DFT results

With r²SCAN, we obtain for a (01-12)-oriented ordered Sr0.5Ca0.5CO3 surface (R-3, no. 148) a surface energy of 0.57 J/m2.
With r²SCAN+rVV10, we obtain for Cs2Ni15Ir3In16Sb4 (R3m, no. 160) (remark: the magnetic order is undecided) a maximum local moment m_max of 0.25 Bohr magnetons, a saturation magnetization of 0.02 T, a spin polarization ratio at the Fermi energy (absolute value) of 9 % and a magnetic energy difference ΔE = E_other − E_FM (lowest-energy other order) of 0.0 meV per magnetic atom.